Calculated properties

Q: What does DFT-r2SCAN give for LaCu₂Ga₃ (P6/mmm)?
A: The n(Ga 4s) per atom summed over filled states is 1.1, the Ga 4s-band center vs. EF (occupied states) is -6.93 eV, the n(Ga 4p) per atom summed over filled states is 2.3 and the Ga 4p-band center vs. EF (occupied states) is -3.56 eV.

Q: What does DFT-r2SCAN give for IrPdPt (C2/m)?
A: The imaginary part of the dielectric constant due to interband transitions at 3 eV is 13 and the imaginary part of the dielectric constant due to interband transitions at 5 eV is 4.4.

Q: What does DFT-r2SCAN give for Pt₂VGa (P4/mmm)?
A: The E_form is -0.62 eV/atom.

Task: estimate the r2SCAN + SOC result for C₁₀H₁₂N₂O₂ (P1̄).
Answer: VB spin splitting 0.00 meV, valence-band spin-splitting coefficient α 0.00 eV Å, conduction-band spin splitting Δc 0.00 meV and spin-splitting parameter α of the conduction band 0.00 eV Å

Task: estimate the DFT-HSE06 result for Cs₂KTbF₆ (I4/m) (remark: 4f levels left out).
Answer: computed minimum vertical gap between the valence and conduction bands 8.77 eV

Q: What does DFT-r2SCAN give for Zn₃(AsO₄)₂ (P2₁/c)?
A: The electron effective mass at 8° from [101̄] is 0.32 m0, the electron effective mass at 20° from [101] is 0.33 m0 and the me* along b is 0.36 m0.

Task: estimate the DFT-HSE06 result for MgMnIrO₆ (P3̄1c).
Answer: computed energy gap 0.71 eV

Task: estimate the DFT-r2SCAN result for La₂N₂Te (C2/c).
Answer: n(La 5d) per atom summed over filled states 1.7, La 5d-band center vs. VBM (occupied states) -3.42 eV, n(La 4f) per atom summed over filled states 0.3, La 4f-band center vs. VBM (occupied states) -1.94 eV, n(N 2p) per atom summed over filled states 3.6 and N 2p-band center vs. VBM (occupied states) -4.43 eV

Q: What does r2SCAN shifted to the HSE06 gap give for Ca₂GeS₃ (Immm)?
A: The computed onset–gap separation (E_onset − E_gap) is 0.16 eV, the energy at which direct absorption first reaches 10 per micrometre is 2.35 eV, the absorption coefficient at 589 nm from direct transitions is 0.00 per μm and the ideal solar cell efficiency η (thickness L = 0.5 μm, direct absorption) is 14.5 %.

Task: estimate the DFT-r2SCAN result for TaNb₂C₂ (R3̄m).
Answer: incompressibility 264 GPa

Task: estimate the r2SCAN + SOC result for FeCo6Zn (P-6m2).
Answer: MAE density 1.84 MJ/m³, MAE 0.15 meV per magnetic atom, μ₀H_a 2.7 T, hardness parameter κ 0.88, BH_max limit 592 kJ/m³ and spin contribution to the magnetization 1.73 T

Q: What does DFT-r2SCAN give for InIr₃Te₅ (P2/m)?
A: The indium electric field gradient (Vzz) is -14.9 ×10²¹ V/m², the asymmetry parameter η of the In EFG tensor is 0.92, the abs(CQ) for In is 278 MHz and the highest NQR transition frequency for In is 43.0 MHz.